Simulation summary

1. K2HgBr2Cl2 (space group C2/m, No. 12): DFT-LDA (remark: doubtful: it includes the strain energy of another functional's geometry) E_mix (ref. K2HgCl4 and K2HgBr4, both C2/m) 2.447 meV/atom